Q: What does RPBE//rev-vdW-DF2 give for SiH3N(CH3)2 adsorbed on Ru/Si-terminated CsCl-type RuSi(110) precovered with 3.1 PF3 per nm² (0.97 nm² of surface per periodic cell) (remark: the same calculation in rev-vdW-DF2 missed its lab check on clean surfaces)?
A: The E_ads (negative if bound) is -0.17 eV.

Q: What does DD-PBE0 on HSE06 geometries give for the Ca_Ga–V_O pair in beta-gallium sesquioxide in No. 12 (charge +3, spin 1, on the Ga site with 4 O at a mean 1.84 Å and the O site with 3 Ga at a mean 1.91 Å, about C1 symmetry, nucleus: Ga with 6 O at 1.92 to 2.07 Å, 2.07 Å from the atom with the most spin, mean of 2 alike)?
A: The Voronoi spin population of the atom is -0.006 electrons.

Task: estimate the DD-PBE0 on r2SCAN geometries result for an extra Ru atom in amorphous CaMgSi2O6 (Fermi level at mid-gap) (remark: not checked against measurements; a learned potential made the glass).
Answer: thermodynamically stable charge state 2 e

Task: estimate the r2SCAN result for a Zn atom (bonded to 4 O; 3.58 Å from the defect) at an O vacancy (charge 0; the missing O was bonded to 3 In and 1 Ga; nearest metals In at 1.9 Å, In at 2.1 Å, In at 2.3 Å, Ga at 2.9 Å and Zn at 3.3 Å) in amorphous In-Ga-Zn oxide (In:Ga:Zn = 3:1:2) (remark: such values missed their lab check; a learned potential made the glass).
Answer: ⁶⁷Zn quadrupole coupling constant (C_Q) 13.0 MHz and η (EFG) 0.66

Task: estimate the PBE0-D4//rev-vdW-DF2 result for solid Ti(C12H14NO)2(NMe2)2 (C12H14NO has SMILES CC([O-])=CC(C)=Nc1ccc(C)cc1) (hypothetical P21/c molecular crystal with 4 formula units in the primitive cell, packing taken from the Hf analog) (remark: the same calculation in rev-vdW-DF2 missed its lab check on differences between like compounds).
Answer: static energy of sublimation ΔE_sub, phonons and molecular vibrations excluded 134.6 kJ/mol, sublimation enthalpy at 298 K from the static energy with a −2RT correction 129.6 kJ/mol and DFT-D4 dispersion term in the electronic sublimation energy 164.2 kJ/mol

Q: What does ωB97M-V/SMD//B3LYP-D4 give for the first transition state in the aqueous cleavage of the Ge-Ge bond of Ge(GeH3)(OH)2-GeH3 (a cluster model of germanium) by HF2⁻ (1 further explicit water, etchant at 1 mol/L, associative path; at this point: Ge-F forms)?
A: The Ge-Ge WBO (bond to leaving group) is 0.93, the partial charge on the central Ge from IAO population analysis is 0.93 e, the IAO-derived partial atomic charge on the Ge being displaced is 0.27 e and the WBI of the forming Ge–F bond is 0.07.

Task: estimate the BEEF-vdW on rescaled rev-vdW-DF2 geometries result for a subsurface B interstitial in CoAl(110) (Al/Co termination) (B areal density 1.5 nm⁻², energetically preferred site in the top 2.15 Å of the solid) (remark: the same calculation in rev-vdW-DF2 missed its lab check on pure metals; run without spin, though it may be magnetic; a host atom moved far off its site).
Answer: E_abs = E(host + B) − E(host) − [E(BH3, gas) − 3/2 E(H2, gas)] -0.16 eV and energy relative to adsorbed B 0.52 eV

Q: What does r2SCAN with half a core hole give for an O atom (of a hydroxyl; neighbours In at 2.19 Å (which has 6 O), In at 2.23 Å (5 O), In at 2.23 Å (5 O); H at 0.986 Å; 0.99 Å from the defect) at interstitial H (charge +1; as a hydroxyl; nearest metals Zn at 2.3 Å, In at 2.6 Å, In at 2.7 Å, In at 2.7 Å and In at 2.8 Å) in amorphous ternary oxide containing indium and zinc in a mole ratio of 2 to 1 (1 eV broadening, energies calibrated against the measured ZnO peak) (remark: not checked against measurements; a learned potential made the glass; the structure isn't a minimum in HSE06)?
A: The oxygen K-edge photoabsorption cross section at peak 1 of 3 is 0.70 Mb, the peak absorption cross section at the oxygen K edge (2nd peak out of 3) is 1.30 Mb and the O K-edge XANES intensity at the top of peak 3 of 3 (as a cross section) is 0.49 Mb.

Task: estimate the PBE0-D4//rev-vdW-DF2 result for solid Cr(tmeda)(BH4)2 (molecular crystal, space group C2/c, 2 formula units per primitive cell) (remark: the same calculation in rev-vdW-DF2 missed its lab check on differences between like compounds; melting and decomposition are ignored; this method overstates metal-organics' vapor pressures, on average over tenfold).
Answer: log₁₀(P_sat/Pa) at 25 °C -9.1, log₁₀(P_sat/Pa) at 250 °C 1.5, log₁₀(P_sat/Pa) at 300 °C 2.8, log₁₀(P_sat/Pa) at 350 °C 3.8 and sublimation temperature at 1 Torr vapor pressure 546 K

Task: estimate the r2SCAN+rVV10 result for the reaction AlMe2(OiPr) → AlMe(OiPr)* + Me* (dissociative adsorption) on bare α-Al2O3(0001) (calculated in a cell of 1.37 square nanometers).
Answer: pre-reaction HOMO level of the slab relative to E_vac -6.70 eV, E_LUMO of the slab vs. vacuum (before the step) -1.34 eV and change in the outward cell dipole on forming the adsorbed products, relative to the surface before the step 0.36 e Å

Q: What does r2SCAN give for an O atom (bonded to 1 In, 1 Ga and 2 Zn; 3.88 Å from the defect) at an O vacancy holding one H (charge +1; as H on metal; the missing O was bonded to 2 Ga and 1 Zn; nearest metals Ga at 1.8 Å, Zn at 2.2 Å, Ga at 2.9 Å, Zn at 3.1 Å and Zn at 3.2 Å) in a-In–Ga–Zn–O with cation ratio In:Ga:Zn = 1:1:2 (remark: such values missed their lab check; a learned potential made the glass; includes a lasting rearrangement of the glass)?
A: The oxygen-17 quadrupolar coupling C_Q is 5.10 MHz and the η (EFG) is 0.35.

Task: estimate the PBE0-D3(BJ) on r2SCAN+rVV10 geometries result for the reaction Al-N + H2 → Al-H + H-N of one molecule with one Al-N bond in amorphous Al3O3N (at one 1.92 Å bond picked for a low transition state, with the attacked Al bonded to 1 O and 3 N, and the leaving N to 4 Al at angles of 101°, 106° and 133° to the bond) (remark: not checked against measurements; a learned potential made the glass; the search is unsure in glasses with a metal).
Answer: relative energy ΔE of the reactant complex (free gas + empty glass = 0) 0.55 eV

Q: What does r2SCAN give for a Zn atom (bonded to 4 O; 3.75 Å from the defect) at an O vacancy (charge +2; the missing O was bonded to 2 In and 2 Zn; nearest metals In at 2.4 Å, In at 2.4 Å, Zn at 2.6 Å, Zn at 3.4 Å and Zn at 3.5 Å) in amorphous In-Ga-Zn oxide (In:Ga:Zn = 2:1:3) (remark: not checked against measurements; a learned potential made the glass; without the cell's charged background, about 0.2 eV higher per unit of positive charge; with the core hole its sign may differ)?
A: The initial-state Zn 1s binding energy relative to the average for zinc in the defect-free film is -0.08 eV and the initial-state zinc 1s core-electron binding energy minus that of the same atom without the defect is 0.29 eV.

Q: What does r2SCAN give for a Ga atom (bonded to 4 O; 3.41 Å from the defect) at an O vacancy (charge 0; the missing O was bonded to 2 Ga and 1 Zn; nearest metals Ga at 1.5 Å, Ga at 1.5 Å, Zn at 2.1 Å, Zn at 3.0 Å and Zn at 3.4 Å) in amorphous Ga-Zn oxide (Ga:Zn = 1:5) (remark: not checked against measurements; a learned potential made the glass; with the core hole its sign may differ)?
A: The initial-state Ga 1s binding energy relative to the average for gallium in the defect-free film is 0.05 eV and the initial-state gallium 1s core-electron binding energy minus that of the same atom without the defect is 0.03 eV.

Q: What does r2SCAN-D4/SMD//B3LYP-D4 with no outer waters give for the aqueous conversion of [Nb(O2)3(H2O)2]⁻ (roughly dodecahedral, singlet, ligand bound by 6 O) to [Nb(HO2)(O2)2(OH)]⁻ (pentagonal pyramidal, singlet, ligand bound by 5 O, protonated at O) (balanced by liquid water; ligand, in any protonation state: peroxide) (remark: not checked against measurements)?
A: The change in standard Gibbs free energy at 25 °C is 10.0 kJ/mol.

Task: estimate the r2SCAN on r2SCAN+rVV10 geometries result for an unsupported (101) nanosheet comprising 6 cationic layers of t-HfO2 (P42/nmc) (indexed on a 3.6 × 3.6 × 5.2 Å cell, with 2 H2O taken up on each face, doped with 2 N for O and 1 O vacancy per 45 Å² cell, dopants in the outermost cation layer at the face with the lower vacuum level before doping) (remark: not checked against measurements; the doped film is only metastable; sensitive to the arrangement of H).
Answer: doping-induced change in the vacuum-level step (face with the higher undoped vacuum level minus face with the lower) 0.36 eV

Q: What does r2SCAN+rVV10 give for the band of the bend of CH bonded to two C and Ru (mixed with the rock of CH3 bonded to C; the 3rd highest in wavenumber of 4 such; 2 modes per cell) at the reacting site after the step Cu(acac)2 → Cu(acac)* + acac* on bare Ru(0001) (1.0 nm² cell) (remark: such values missed their lab check in r2SCAN+rVV10; the product may have lower forms)?
A: The harmonic wavenumber of the lowest mode in the band is 910 1/cm and the harmonic wave number of the uppermost mode in the band is 936 1/cm.

Q: What does r2SCAN on r2SCAN+rVV10 geometries give for an unsupported (110) nanosheet comprising 7 cationic layers of t-Hf0.5Zr0.5O2 (P42/nmc) (indexing cell: 3.6 × 3.6 × 5.2 Å, cation order: alternating Hf/Zr planes, adsorbates: none) (remark: not checked against measurements; the film left that phase as it relaxed, and what it became depends on the search)?
A: The unsigned vacuum potential jump ΔV_vac between opposite faces is 0.06 eV.

Q: What does r2SCAN + Kubo-Greenwood on PBEsol geometries give for amorphous-phase Ni30Al45O25 (melt-quenched, static structure) (remark: this method missed its lab check on glasses; its elements have begun to separate, so it may depend on the cell's size; a learned potential made the glass)?
A: The ρ(T → 0) is 264 μΩ cm.

Q: What does r2SCAN give for the point defect Ta_i in wurtzite gallium mononitride in No. 186 (M_tot = 0 μ_B at q = +3, M_tot = 1 μ_B at q = +2) (remark: the same atoms are lower as another defect; from an extrapolated curve; such values missed their lab check)?
A: The ΔE_rel at q = +2, initial geometry q = +3 is 0.58 eV and the S_HR in charge state +2, from the geometry of charge state +3 is 29.

Task: estimate the ωB97M-V/SMD//B3LYP-D4 with no outer waters result for [VO(SO4)(H2O)4](aq) (distorted octahedral, doublet, ligand bound by 1 sulfuryl O; ligand, in any protonation state: sulfate).
Answer: IAO charge on V 1.43 e, intrinsic atomic orbital (IAO) charge of the SO4 ligand -1.49 e, average H2O ligand charge (IAO) 0.14 e, IAO atomic charge of the oxido ligand -0.50 e, most positive IAO partial charge among the hydrogen atoms 0.449 e and unpaired spin population on the V atom 1.13

Q: What does rev-vdW-DF2 give for an adlayer of MoCp on Si-terminated Mo5Si3(110) (1.68 nm² of surface per periodic cell) (remark: a forced packing, past saturation)?
A: The Φ(θ = 6.0 nm⁻²) is 4.19 eV and the mean Bader charge per adsorbate at 6.0 per nm² is 0.08 e.

Q: What does DD-r2SCAN give for the Al_Si–C_i pair in elemental silicon-I (net spin moment: 1 μB for charge 0, 0 μB for charge -1, metastable defect configuration for charge 0) (remark: such values missed their lab check)?
A: The ΔE_rel at q = 0, initial geometry q = -1 is 0.10 eV, the S_HR in charge state 0, from the geometry of charge state -1 is 3.1, the ħω_eff, charge state q = 0, along the 0/-1 configuration coordinate is 32 meV, the ΔE_rel at q = -1, initial geometry q = 0 is 0.10 eV, the S_HR in charge state -1, from the geometry of charge state 0 is 3.1 and the ħω_eff, charge state q = -1, along the 0/-1 configuration coordinate is 32 meV.

Task: estimate the r2SCAN+rVV10 result for an individual Br atom on a defect-free, free-standing trigonal prismatic (1H) WS2 monolayer (translocation transition state) (remark: bonds of the sheet break open; new bonds form within the sheet).
Answer: highest harmonic wavenumber of the guest with the sheet frozen 345 1/cm, 2nd highest harmonic vibrational frequency of the guest (sheet fixed) 202 1/cm and 3rd highest harmonic vibrational frequency of the guest (sheet fixed) 140 1/cm

Task: estimate the HSE06 on r2SCAN geometries result for an additional Ir atom in organosilicate glass (SiCOH) containing one CH3 group for every three Si (average of the lowest-energy sites of the cells) (remark: not checked against measurements; the glass is a bond-switching model).
Answer: double donor level (+1/+2) above E_v 0.64 eV, donor level (0/+1) above E_v 3.11 eV and acceptor ionization energy (-1/0) 4.71 eV

Q: What does r2SCAN with semicore states give for an In atom (bonded to 6 O at 2.10 to 2.37 Å) in amorphous In-Zn oxide (In:Zn = 1:3) (defect-free, quenched sample 6) (remark: such values missed their lab check, which had only other elements; a learned potential made the glass; the sign means little, as η is near 1)?
A: The quadrupole coupling constant C_Q of ¹¹⁵In is 253 MHz.

Task: estimate the r2SCAN on r2SCAN+rVV10 geometries result for a free-standing ZrO2 slab (parent phase: monoclinic P21/c, orientation: (111), cation layers: 6) (Y-doped in the top cation layer, 2 Y on Zr sites and 1 oxygen vacancy per 49 Å², unpassivated) (remark: the same calculation in r2SCAN+rVV10 missed its lab check).
Answer: Y segregation energy relative to the slab centre (negative if favourable) -0.849 eV per Y

Q: What does ωB97M-V with measured sublimation enthalpies give for deposition of solid W from gaseous WCl6 and Zn(C2H5)2 by WCl6 + 6 Zn(C2H5)2 → W + 6 Zn(C2H5)Cl + 6 C2H4 + 3 H2, with all other species gaseous (remark: this method missed its lab check)?
A: The reaction enthalpy at 298 K is -2.09 eV.

Task: estimate the r2SCAN+rVV10 result for one Si atom + pristine monolayer graphene (free-standing) (translocation transition state) (remark: bonds of the sheet break open).
Answer: total magnetic moment 0.00 Bohr magnetons, magnitude of the strongest oppositely oriented atomic moment, PAW-sphere integration 0.18 Bohr magnetons and largest absolute atomic moment inside the PAW augmentation sphere 0.36 Bohr magnetons

Q: What does PBEsol ΔSCF on HSE06 geometries give for a Hf atom (bonded to 6 O at 2.00 to 2.25 Å; 2.6 Å from the defect's centre; 0.1 Å into the amorphous HfO2 from the interface) at an O vacancy (charge +2; 2.0 Å into the amorphous HfO2 from the interface) in a stack of amorphous InGa3Zn2O8 capped with amorphous HfO2 (remark: atoms' shifts narrowly missed their lab check; one small model of the interface; the frozen core made Hf's shifts 21% too large in test molecules)?
A: The ΔBE(Hf 4f) vs. the interior mean of defect-free amorphous HfO2 is 0.44 eV, the initial-state Hf 4f CLS vs. the mean line of the defect-free a-HfO2 interior is 0.45 eV and the screening contribution to the Hf 4f binding-energy shift with respect to the average inside the a-HfO2 without the defect is -0.01 eV.

Task: estimate the LDA on PBEsol geometries result for Ir randomly substituted for Ta in elemental tantalum in No. 229 (defect-to-lattice-site ratio 3.0:100).
Answer: DOS at E_F 1.1 states/(eV atom)

Q: What does LAK with a full core hole on r2SCAN geometries give for an O atom (of a hydroxyl; neighbours In at 2.10 Å (which has 6 O), In at 2.14 Å (5 O); H at 0.995 Å; 1.0 Å from the defect) at interstitial H (charge +1; as a hydroxyl; nearest metals Zn at 2.6 Å, In at 2.6 Å, Ga at 2.6 Å, In at 2.7 Å and Zn at 2.8 Å) in InGaZnO4 in the amorphous state (remark: such values missed their lab check; a learned potential made the glass; includes a lasting rearrangement of the glass)?
A: The O K-edge NEXAFS onset shift referenced to the same atom without the defect is 1.31 eV and the O K-edge XAS centroid shift vs. the same atom in the defect-free structure is 1.05 eV.